Computed values

kyanite (Al2O5Si) in P-1, No. 2, neutral silicon vacancy (V_Si) (site 1 of 2), 32-atom cell by LAK → net magnetic moment of the simulation cell (spin only) 4 μB, largest local magnetic moment (spin contribution) 0.757 μB
hexagonal CNa2SSr2 in P-6, No. 174, substitutional bromine impurity at the sulfur site (Br_S) (site 2 of 3), 1 in 6 by PBEsol (remark: doubtful: the moment doesn't fit the electron count, so bands are partly filled on this k-mesh) → net magnetic moment of the simulation cell (spin only) 0.558 μB, largest local magnetic moment (spin contribution) 0.015 μB
monoclinic GeN4Si2 in P21/m, No. 11, neutral nitrogen vacancy (V_N) (site 2 of 4), 28-atom cell by WC (remark: doubtful) → net magnetic moment of the simulation cell (spin only) 0.394 μB, largest local magnetic moment (spin contribution) 0.043 μB
Al4SiO8 in C2/m, neutral Al interstitial, 26-atom cell by PBE (remark: doubtful) → net magnetic moment of the simulation cell (spin only) 0.500 μB, largest local magnetic moment (spin contribution) 0.018 μB
monoclinic Ge2Si in C2/m, No. 12, neutral germanium vacancy (V_Ge) (next to 3 Ge and 1 Si), under +0.5% of biaxial strain in the (001) plane ({311} on the underlying cubic axes), 36-atom cell by PBEsol (remark: doubtful) → net magnetic moment of the simulation cell (spin only) 0.250 μB, largest local magnetic moment (spin contribution) 0.032 μB
rhombohedral Al2LaO6Y in R32, No. 155, substitutional lead impurity at the aluminum site (Pb_Al), 1 in 8 by PBEsol → net magnetic moment of the simulation cell (spin only) 1 μB, largest local magnetic moment (spin contribution) 0.242 μB
NaSnN in P63mc, Sb substituting for Sn, 25% Sb by PBE+D3 (remark: doubtful) → net magnetic moment of the simulation cell (spin only) 0.162 μB, largest local magnetic moment (spin contribution) 0.029 μB
monoclinic bismuth antimonate, substitutional lead impurity at the bismuth site (Pb_Bi), 16.7% Pb by PBE → net magnetic moment of the simulation cell (spin only) 1 μB, largest local magnetic moment (spin contribution) 0.226 μB
trigonal ordered In0.125Ga0.875Se in P3m1, No. 156, neutral gallium vacancy (V_Ga) (site 4 of 7), 48-atom cell by LDA (remark: doubtful) → net magnetic moment of the simulation cell (spin only) 0.123 μB, largest local magnetic moment (spin contribution) 0.012 μB
CsCl-type CsBr in Pm-3m, Se substituting for Br, 1 in 16 by PBEsol → net magnetic moment of the simulation cell (spin only) 0.997 μB, largest local magnetic moment (spin contribution) 0.469 μB
spinel cadmium indate in Fd-3m, No. 227, neutral cadmium vacancy (V_Cd), 28-atom cell by LDA → net magnetic moment of the simulation cell (spin only) 2 μB, largest local magnetic moment (spin contribution) 0.272 μB
tetragonal ordered Hf0.25Zr0.5Ti0.25O2 in I-42m, No. 121, substitutional vanadium impurity at the titanium site, 1 in 4 by PBE → net magnetic moment of the simulation cell (spin only) 1 μB, largest local magnetic moment (spin contribution) 0.723 μB
orthorhombic FeIP in Pmn21, No. 31, substitutional selenium impurity at the phosphorus site (Se_P), 1 in 8 by LDA (remark: doubtful: the moment doesn't fit the electron count, so bands are partly filled on this k-mesh) → net magnetic moment of the simulation cell (spin only) 0.601 μB, largest local magnetic moment (spin contribution) 0.174 μB
phenacite-type germanium nitride, neutral nitrogen vacancy (V_N) (site 2 of 2), 28-atom cell by PBE (remark: doubtful) → net magnetic moment of the simulation cell (spin only) 0.388 μB, largest local magnetic moment (spin contribution) 0.044 μB
beta-silicon nitride, substitutional boron impurity at the silicon site (B_Si), 1 in 12 by PBE (remark: doubtful) → net magnetic moment of the simulation cell (spin only) 0.376 μB, largest local magnetic moment (spin contribution) 0.150 μB
CdSnF6 in R-3, Ga substituting for Sn, under +3% of biaxial strain in the (0001) plane, 1 in 4 by r²SCAN → net magnetic moment of the simulation cell (spin only) 1 μB, largest local magnetic moment (spin contribution) 0.145 μB
rhombohedral MgSe2Sr in R-3m, No. 166, substitutional bromine impurity at the selenium site (Br_Se), under -1.5% of biaxial strain in the (0001) plane ({111} on the underlying cubic axes), 25% Br by r²SCAN+D3(BJ) → net magnetic moment of the simulation cell (spin only) 0.982 μB, largest local magnetic moment (spin contribution) 0.131 μB
zinc-blende TiC in F-43m, N substituting for C, 25% N by PBE (remark: doubtful) → net magnetic moment of the simulation cell (spin only) 0.002 μB, largest local magnetic moment (spin contribution) 0.000 μB
monoclinic AlGaIn5N7 in Cm, No. 8, substitutional silicon impurity at the nitrogen site (Si_N) (site 2 of 7), 1 in 21 by r²SCAN+D3(BJ)-ATM (remark: doubtful) → net magnetic moment of the simulation cell (spin only) 1 μB, largest local magnetic moment (spin contribution) 0.216 μB
trigonal CdS3Zn2 in P3m1, No. 156, substitutional copper impurity at the cadmium site (Cu_Cd), 1 in 4 by PBEsol+D3 (remark: doubtful: the moment doesn't fit the electron count, so bands are partly filled on this k-mesh) → net magnetic moment of the simulation cell (spin only) 0.567 μB, largest local magnetic moment (spin contribution) 0.190 μB
trigonal ordered Mg0.5Zn0.5O in P3m1, No. 156, substitutional lithium impurity at the zinc site (Li_Zn), under +0.8% of biaxial strain in the (0001) plane, 1 in 9 by PBE (remark: doubtful: the moment doesn't fit the electron count, so bands are partly filled on this k-mesh) → net magnetic moment of the simulation cell (spin only) 0.622 μB, largest local magnetic moment (spin contribution) 0.056 μB
ferroelectric lithium tantalate, substitutional nitrogen impurity at the oxygen site (N_O), 16.7% N by LDA → net magnetic moment of the simulation cell (spin only) 1 μB, largest local magnetic moment (spin contribution) 0.273 μB
monoclinic GeSSe in Cc, No. 9, substitutional gallium impurity at the germanium site (Ga_Ge), 25% Ga by TASK → net magnetic moment of the simulation cell (spin only) 1 μB, largest local magnetic moment (spin contribution) 0.228 μB
cubic ordered Sc0.25In0.75N in Pm-3m, No. 221, neutral scandium vacancy (V_Sc), 32-atom cell by PBE (remark: doubtful: the moment doesn't fit the electron count, so bands are partly filled on this k-mesh) → net magnetic moment of the simulation cell (spin only) 1.476 μB, largest local magnetic moment (spin contribution) 0.157 μB
Ga3AlP2As2 in P1, Pb substituting for Al, 1 in 4 by PBEsol (remark: doubtful) → net magnetic moment of the simulation cell (spin only) 0.408 μB, largest local magnetic moment (spin contribution) 0.043 μB
monoclinic ordered Sn0.2Si0.8C in Cm, No. 8, neutral carbon vacancy (V_C) (site 1 of 5), 30-atom cell by r²SCAN (remark: doubtful) → net magnetic moment of the simulation cell (spin only) 2 μB
VNbSe2S2 in P3m1, Br substituting for Se (next to 3 Nb), 1 in 8 by rev-vdW-DF2 (remark: doubtful) → net magnetic moment of the simulation cell (spin only) 2.579 μB
orthorhombic silicon diphosphide in Pbam, No. 55, neutral silicon vacancy (V_Si) (site 2 of 2), 48-atom cell by PBE+D3 (remark: doubtful: the moment doesn't fit the electron count, so bands are partly filled on this k-mesh) → net magnetic moment of the simulation cell (spin only) 0.666 μB, largest local magnetic moment (spin contribution) 0.160 μB
In2SeS, Sb substituting for S in a sheet, 25% Sb by vdW-DF-cx → net magnetic moment of the simulation cell (spin only) 0.997 μB, largest local magnetic moment (spin contribution) 0.322 μB
orthorhombic iron diselenide, substitutional iridium impurity at the iron site (Ir_Fe), 1 in 8 by LDA (remark: doubtful: the moment doesn't fit the electron count, so bands are partly filled on this k-mesh) → net magnetic moment of the simulation cell (spin only) 0.720 μB, largest local magnetic moment (spin contribution) 0.132 μB
rhombohedral thallium bismuth selenide in R-3m, No. 166, neutral bismuth-on-thallium antisite (Bi_Tl), 28-atom cell by PBEsol (remark: doubtful) → net magnetic moment of the simulation cell (spin only) 0.191 μB, largest local magnetic moment (spin contribution) 0.036 μB
tetragonal AsB2Sb in P-4m2, No. 115, neutral antimony vacancy (V_Sb), 32-atom cell by PW91 → net magnetic moment of the simulation cell (spin only) 0.928 μB, largest local magnetic moment (spin contribution) 0.066 μB